Na$_2$CuO$_2$ (Immm, No. 71)
functional: DFT-PBE
net spin moment: 0.19 μB/atom

ordered GaP$_{0.375}$As$_{0.375}$Sb$_{0.25}$ (Pm, No. 6), $\mathrm{As_{Ga}}^{×}$ center (site 2 of 8), supercell size: 32 atoms
functional: DFT (r2SCAN)
average outward relaxation of the first-neighbor shell around the defect: 0.086 Å
maximum host-atom displacement: 0.127 Å

SnSi$_{13}$ (Cm, No. 8), $\mathrm{Sn_{Si}}^{×}$ center (site 4 of 13), 42-atom supercell, Sn-rich conditions
functional: DFT (LDA)
remark: doubtful: it includes the strain energy of another functional's geometry
formation energy: 0.33 eV

Ba$_3$LaAs$_2$ (C2/m, No. 12), $\mathrm{Ag_{As}}$ center, on 1 of 10 sublattice sites
functional: PET-OMat-S (machine-learned potential)
substitutional energy: 2.68 eV